First-principles data

With SevenNet-l3i5 (machine-learned potential), we obtain for MgLaNiAl in Cmc2_1, no. 36 a G_VRH of 17.30 GPa, an isotropic Young's modulus in the Voigt–Reuss–Hill (VRH) scheme of 47.22 GPa, a Poisson's ratio νH in the Hill approximation of 0.365, a longitudinal acoustic velocity (polycrystalline average) of 4.033 km/s, a polycrystalline shear wave velocity of 1.860 km/s and a ΘD (elastic) of 227.3 K.
With PET-OMat-S (machine-learned potential), we obtain for AlVNb2O8 in Cm, no. 8 a G_VRH of 64.04 GPa, an isotropic Young's modulus in the Voigt–Reuss–Hill (VRH) scheme of 169.9 GPa, a highest Gamma-point phonon wavenumber of the calculated cell of 887.1 cm^-1, an enthalpy of mixing ΔH_mix from the C2/m end members AlNbO4 and VNbO4 of 9.779 meV/atom, a Poisson's ratio νH in the Hill approximation of 0.327 and a longitudinal acoustic velocity (polycrystalline average) of 7.676 km/s.
Calculations on Mo2WPt6Cu2Ni in Amm2 with MACE-MPA-0 (machine-learned potential) yield a G_VRH of 91.43 GPa, an isotropic Young's modulus in the Voigt–Reuss–Hill (VRH) scheme of 240.5 GPa, a highest Gamma-point phonon wavenumber of the calculated cell of 197.6 cm^-1, an enthalpy of mixing ΔH_mix from the Cmmm end members Mo2WPt6Cu3 and Mo2WPt6Ni3 of 4.491 meV/atom, a Poisson's ratio νH in the Hill approximation of 0.315 and a longitudinal acoustic velocity (polycrystalline average) of 4.557 km/s.
Calculations on Sr2Ag2ZrSe5 in C2/m, no. 12 with SevenNet-0+D3(BJ) (machine-learned potential) yield a G_VRH of 18.19 GPa, an isotropic Young's modulus in the Voigt–Reuss–Hill (VRH) scheme of 48.96 GPa, a highest Gamma-point phonon wavenumber of the calculated cell of 191.0 cm^-1, a Poisson's ratio νH in the Hill approximation of 0.346, a longitudinal acoustic velocity (polycrystalline average) of 3.616 km/s and a polycrystalline shear wave velocity of 1.756 km/s.
With PET-OMat-S (machine-learned potential), we obtain for Hf6InGaN in F-43m a G_VRH of 40.88 GPa, an isotropic Young's modulus in the Voigt–Reuss–Hill (VRH) scheme of 110.8 GPa, a highest Gamma-point phonon wavenumber of the calculated cell of 482.8 cm^-1, an enthalpy of mixing ΔH_mix from the Fm-3m end members Hf6In2N and Hf6Ga2N of 6.156 meV/atom, a Poisson's ratio νH in the Hill approximation of 0.356 and a longitudinal acoustic velocity (polycrystalline average) of 3.858 km/s.
Calculations on Ag2HgGeS2Te2 in C2 with PBEsol yield a G_VRH of 14.78 GPa, an isotropic Young's modulus in the Voigt–Reuss–Hill (VRH) scheme of 40.02 GPa, a Poisson's ratio νH in the Hill approximation of 0.354, a longitudinal acoustic velocity (polycrystalline average) of 3.198 km/s, a polycrystalline shear wave velocity of 1.521 km/s and a ΘD (elastic) of 171.4 K.
Calculations on CuIn2AsTe2 in I-4m2 with PET-OMat-S (machine-learned potential) yield a G_VRH of 20.45 GPa, an isotropic Young's modulus in the Voigt–Reuss–Hill (VRH) scheme of 53.29 GPa, an elastic constant C11 of 77.46 GPa, an elastic constant C12 of 23.25 GPa, an elastic constant C13 of 35.88 GPa and an elastic constant C33 of 60.83 GPa.
Calculations on Ca2Al3Se6 in C2/m, no. 12 with PET-MAD-S 1.6 (machine-learned potential) yield a G_VRH of 34.95 GPa, an isotropic Young's modulus in the Voigt–Reuss–Hill (VRH) scheme of 86.91 GPa, a highest Gamma-point phonon wavenumber of the calculated cell of 357.1 cm^-1, a Poisson's ratio νH in the Hill approximation of 0.243, a longitudinal acoustic velocity (polycrystalline average) of 4.973 km/s and a polycrystalline shear wave velocity of 2.896 km/s.
Calculations on WNi3Zn2 in P4/mmm, no. 123 with MACE-MPA-0 (machine-learned potential) yield a G_VRH of 70.76 GPa, an isotropic Young's modulus in the Voigt–Reuss–Hill (VRH) scheme of 186.8 GPa, an elastic constant C11 of 270.4 GPa, an elastic constant C12 of 113.0 GPa, an elastic constant C13 of 147.7 GPa and an elastic constant C33 of 201.6 GPa.
Calculations on Tl2PdHgCl6 in C2/m, no. 12 with PBEsol yield a G_VRH of 5.77 GPa, an isotropic Young's modulus in the Voigt–Reuss–Hill (VRH) scheme of 15.32 GPa, a Poisson's ratio νH in the Hill approximation of 0.329, a longitudinal acoustic velocity (polycrystalline average) of 2.016 km/s and a polycrystalline shear wave velocity of 1.018 km/s.
With MACE-MPA-0 (machine-learned potential), we obtain for Pd2P in Cmc2_1, no. 36 (remark: doubtful: it relaxed to a cell whose proportions differ from the given one's by over 8%) a G_VRH of 22.75 GPa, an isotropic Young's modulus in the Voigt–Reuss–Hill (VRH) scheme of 64.72 GPa, a Poisson's ratio νH in the Hill approximation of 0.423, a longitudinal acoustic velocity (polycrystalline average) of 4.338 km/s, a polycrystalline shear wave velocity of 1.588 km/s and a ΘD (elastic) of 217.9 K.
With EAM (force field), we obtain for PtAg3 in R-3m, no. 166 a G_VRH of 40.90 GPa, an isotropic Young's modulus in the Voigt–Reuss–Hill (VRH) scheme of 110.9 GPa, an elastic constant C11 of 226.3 GPa, an elastic constant C12 of 118.4 GPa, an elastic constant C13 of 83.60 GPa and an elastic constant C33 of 161.4 GPa.
With MACE-MPA-0 (machine-learned potential), we obtain for Ti4Nb3 in I4/mmm, no. 139 (remark: doubtful: it relaxed to a cell whose proportions differ from the given one's by over 8%) a G_VRH of 20.73 GPa, an isotropic Young's modulus in the Voigt–Reuss–Hill (VRH) scheme of 58.06 GPa, an elastic constant C11 of 126.2 GPa, an elastic constant C12 of 94.82 GPa, an elastic constant C13 of 80.09 GPa and an elastic constant C33 of 118.2 GPa.
Calculations on PtPd5GeSi2 in Amm2 with SevenNet-l3i5 (machine-learned potential) yield a G_VRH of 33.15 GPa, an isotropic Young's modulus in the Voigt–Reuss–Hill (VRH) scheme of 93.33 GPa, a Poisson's ratio νH in the Hill approximation of 0.408, a longitudinal acoustic velocity (polycrystalline average) of 4.496 km/s, a polycrystalline shear wave velocity of 1.774 km/s and a ΘD (elastic) of 242.7 K.
With PET-OMAD-S (machine-learned potential), we obtain for RbMgSb in P4/nmm, no. 129 a G_VRH of 12.94 GPa, an isotropic Young's modulus in the Voigt–Reuss–Hill (VRH) scheme of 32.24 GPa, an elastic constant C11 of 45.56 GPa, an elastic constant C12 of 8.88 GPa, an elastic constant C13 of 13.03 GPa and an elastic constant C33 of 30.95 GPa.
Calculations on Al8N2P4SbAs in Amm2, no. 38 with PET-OMAD-S (machine-learned potential) yield a G_VRH of 45.49 GPa, an isotropic Young's modulus in the Voigt–Reuss–Hill (VRH) scheme of 116.3 GPa, a highest Gamma-point phonon wavenumber of the calculated cell of 622.5 cm^-1, an enthalpy of mixing ΔH_mix from the Pmm2 end members Al4NP2As and Al4NP2Sb of 5.849 meV/atom, a Poisson's ratio νH in the Hill approximation of 0.278 and a longitudinal acoustic velocity (polycrystalline average) of 6.805 km/s.